| compound | space group | system | theory | remark | result |
|---|---|---|---|---|---|
| TaRhTe4 (tantalum rhodium telluride) | Pmn21 | r2SCAN structure, axes a < b < c | r²SCAN + SOC | without dispersion, so weakly bound layers or chains may lie too far apart; its Fermi surface is small, so slight doping could change this greatly | G/A (ballistic) across (001) 0.0165 ×10¹⁵ S/m²; G/A (ballistic) across (100) 0.0437 ×10¹⁵ S/m²; G/A (ballistic) across (010) 0.0121 ×10¹⁵ S/m²; G/A (ballistic) across (110) 0.0421 ×10¹⁵ S/m²; G/A (ballistic) across (101) 0.0426 ×10¹⁵ S/m²; G/A (ballistic) across (011) 0.0148 ×10¹⁵ S/m² |
| intermetallic YPd | Cmcm | r2SCAN structure, axes a < c < b | DFT-PBEsol | - | G/A (ballistic) across (001) 0.738 ×10¹⁵ S/m²; G/A (ballistic) across (100) 0.557 ×10¹⁵ S/m²; G/A (ballistic) across (010) 0.413 ×10¹⁵ S/m²; G/A (ballistic) across (110) 0.563 ×10¹⁵ S/m²; G/A (ballistic) across (101) 0.684 ×10¹⁵ S/m²; G/A (ballistic) across (011) 0.695 ×10¹⁵ S/m² |
| rock-salt lanthanum monosulfide | - | r2SCAN structure | hybrid DFT (HSE06) | without dispersion, so weakly bound layers or chains may lie too far apart | G/A (ballistic) across (001) 0.643 ×10¹⁵ S/m²; G/A (ballistic) across (110) 0.667 ×10¹⁵ S/m²; G/A (ballistic) across (111) 0.676 ×10¹⁵ S/m² |
| epsilon-AuSn2 | - | r2SCAN structure, axes a < b < c | r²SCAN + SOC | - | G/A (ballistic) across (111) 0.261 ×10¹⁵ S/m² |
| intermetallic LaRh | Cmcm | r2SCAN structure, axes a < c < b | DFT-PBEsol | - | G/A (ballistic) across (001) 0.328 ×10¹⁵ S/m²; G/A (ballistic) across (100) 0.284 ×10¹⁵ S/m²; G/A (ballistic) across (010) 0.209 ×10¹⁵ S/m²; G/A (ballistic) across (110) 0.280 ×10¹⁵ S/m²; G/A (ballistic) across (101) 0.302 ×10¹⁵ S/m²; G/A (ballistic) across (011) 0.325 ×10¹⁵ S/m² |
| WNiP (tungsten nickel phosphide) | P-62m | r2SCAN structure | DFT-PBEsol | - | G/A (ballistic) across (0001) 0.469 ×10¹⁵ S/m²; G/A (ballistic) across (10-10) 0.478 ×10¹⁵ S/m²; G/A (ballistic) across (11-20) 0.474 ×10¹⁵ S/m²; G/A (ballistic) across (10-11) 0.483 ×10¹⁵ S/m² |
| intermetallic Mg2Hg | Pnma | r2SCAN structure, axes b < a < c | r²SCAN + SOC | - | G/A (ballistic) across (001) 0.525 ×10¹⁵ S/m²; G/A (ballistic) across (100) 0.514 ×10¹⁵ S/m²; G/A (ballistic) across (010) 0.498 ×10¹⁵ S/m²; G/A (ballistic) across (110) 0.545 ×10¹⁵ S/m²; G/A (ballistic) across (101) 0.517 ×10¹⁵ S/m²; G/A (ballistic) across (011) 0.527 ×10¹⁵ S/m² |
| Heusler Pd2ScAl | - | r2SCAN structure | hybrid DFT (HSE06) | the lattice has imaginary phonons at 295 K in one or more functionals | G/A (ballistic) across (001) 0.699 ×10¹⁵ S/m²; G/A (ballistic) across (110) 0.793 ×10¹⁵ S/m²; G/A (ballistic) across (111) 0.858 ×10¹⁵ S/m² |
| NbRhSi (niobium rhodium silicide) | Pnma | r2SCAN structure, axes b < a < c | r²SCAN + SOC | - | G/A (ballistic) across (001) 0.133 ×10¹⁵ S/m²; G/A (ballistic) across (100) 0.139 ×10¹⁵ S/m²; G/A (ballistic) across (010) 0.163 ×10¹⁵ S/m²; G/A (ballistic) across (110) 0.154 ×10¹⁵ S/m²; G/A (ballistic) across (101) 0.135 ×10¹⁵ S/m²; G/A (ballistic) across (011) 0.160 ×10¹⁵ S/m² |
| C14 Laves phase LuRe2 | - | r2SCAN structure | hybrid DFT (HSE06) | - | G/A (ballistic) across (0001) 0.600 ×10¹⁵ S/m²; G/A (ballistic) across (10-10) 0.482 ×10¹⁵ S/m²; G/A (ballistic) across (11-20) 0.494 ×10¹⁵ S/m²; G/A (ballistic) across (10-11) 0.542 ×10¹⁵ S/m² |
| Sc2Os5B4 | Pbam | r2SCAN structure, axes c < a < b | DFT-PBEsol | - | G/A (ballistic) across (001) 0.164 ×10¹⁵ S/m²; G/A (ballistic) across (100) 0.124 ×10¹⁵ S/m²; G/A (ballistic) across (010) 0.199 ×10¹⁵ S/m²; G/A (ballistic) across (110) 0.162 ×10¹⁵ S/m²; G/A (ballistic) across (101) 0.160 ×10¹⁵ S/m²; G/A (ballistic) across (011) 0.170 ×10¹⁵ S/m² |
| Ga | Cmcm | - | TASK | not checked against measurements; the lattice has imaginary phonons at 295 K in one or more functionals | G/A (ballistic) across (111) 1.05 ×10¹⁵ S/m²; ballistic conductance per area, mean over all planes 1.02 ×10¹⁵ S/m² |
| HfCoAs (hafnium cobalt arsenide) | Pnma | r2SCAN structure, axes b < a < c | DFT (r2SCAN) | its Fermi surface is small, so slight doping could change this greatly | G/A (ballistic) across (001) 0.0366 ×10¹⁵ S/m²; G/A (ballistic) across (100) 0.0315 ×10¹⁵ S/m²; G/A (ballistic) across (010) 0.0499 ×10¹⁵ S/m²; G/A (ballistic) across (110) 0.0463 ×10¹⁵ S/m²; G/A (ballistic) across (101) 0.0373 ×10¹⁵ S/m²; G/A (ballistic) across (011) 0.0479 ×10¹⁵ S/m² |
| Lu3Ge4 | Cmcm | r2SCAN structure, axes a < b < c | LAK | - | G/A (ballistic) across (111) 0.311 ×10¹⁵ S/m² |
| purple plague (AuAl2) | Fm-3m | - | DFT (r2SCAN) | not checked against measurements | G/A (ballistic) across (001) 0.734 ×10¹⁵ S/m²; G/A (ballistic) across (110) 0.715 ×10¹⁵ S/m²; G/A (ballistic) across (111) 0.757 ×10¹⁵ S/m²; ballistic conductance per area, mean over all planes 0.737 ×10¹⁵ S/m² |
| Lu6MoSb2 (lutetium molybdenum antimonide) | P-62m | r2SCAN structure | hybrid DFT (HSE06) | without dispersion, so weakly bound layers or chains may lie too far apart | G/A (ballistic) across (0001) 0.0364 ×10¹⁵ S/m²; G/A (ballistic) across (10-10) 0.0613 ×10¹⁵ S/m²; G/A (ballistic) across (11-20) 0.0627 ×10¹⁵ S/m²; G/A (ballistic) across (10-11) 0.0448 ×10¹⁵ S/m² |
| SrNi5P3 (strontium nickel phosphide) | Cmcm | r2SCAN structure, axes a < c < b | hybrid DFT (HSE06) | - | G/A (ballistic) across (001) 0.303 ×10¹⁵ S/m²; G/A (ballistic) across (100) 0.394 ×10¹⁵ S/m²; G/A (ballistic) across (010) 0.251 ×10¹⁵ S/m²; G/A (ballistic) across (110) 0.389 ×10¹⁵ S/m²; G/A (ballistic) across (101) 0.399 ×10¹⁵ S/m²; G/A (ballistic) across (011) 0.291 ×10¹⁵ S/m² |
| Y3Cu4Si4 (yttrium copper silicide) | Immm | r2SCAN structure, axes a < b < c | DFT (r2SCAN) | - | G/A (ballistic) across (111) 0.292 ×10¹⁵ S/m² |
| LuNiAl2 | Cmcm | r2SCAN structure, axes a < c < b | DFT-PBEsol | - | G/A (ballistic) across (001) 0.330 ×10¹⁵ S/m²; G/A (ballistic) across (100) 0.554 ×10¹⁵ S/m²; G/A (ballistic) across (010) 0.379 ×10¹⁵ S/m²; G/A (ballistic) across (110) 0.547 ×10¹⁵ S/m²; G/A (ballistic) across (101) 0.509 ×10¹⁵ S/m²; G/A (ballistic) across (011) 0.387 ×10¹⁵ S/m² |
| ZrOsSi | Pnma | r2SCAN structure, axes b < a < c | DFT (r2SCAN) | it has a gap, or nearly one, in some functional, so may be no metal | G/A (ballistic) across (111) 0.0547 ×10¹⁵ S/m² |
| intermetallic Sr3Sn5 | Cmcm | r2SCAN structure, axes b < a < c | DFT-PBEsol | - | G/A (ballistic) across (111) 0.241 ×10¹⁵ S/m² |
| Ta3S2 (tantalum sulfide) | Aem2 | r2SCAN structure, axes c < a < b | DFT-PBEsol | its Fermi surface is small, so slight doping could change this greatly | G/A (ballistic) across (001) 0.0381 ×10¹⁵ S/m²; G/A (ballistic) across (100) 0.0417 ×10¹⁵ S/m²; G/A (ballistic) across (010) 0.0182 ×10¹⁵ S/m²; G/A (ballistic) across (110) 0.0390 ×10¹⁵ S/m²; G/A (ballistic) across (101) 0.0411 ×10¹⁵ S/m²; G/A (ballistic) across (011) 0.0368 ×10¹⁵ S/m² |
| NiPd2Te2 (nickel palladium telluride) | Ibam | r2SCAN structure, axes c < a < b | DFT (r2SCAN) | - | G/A (ballistic) across (001) 0.419 ×10¹⁵ S/m²; G/A (ballistic) across (100) 0.415 ×10¹⁵ S/m²; G/A (ballistic) across (010) 0.432 ×10¹⁵ S/m²; G/A (ballistic) across (110) 0.438 ×10¹⁵ S/m²; G/A (ballistic) across (101) 0.417 ×10¹⁵ S/m²; G/A (ballistic) across (011) 0.426 ×10¹⁵ S/m² |
| Sc3P | Pnma | r2SCAN structure, axes c < a < b | DFT-PBEsol | - | G/A (ballistic) across (111) 0.159 ×10¹⁵ S/m² |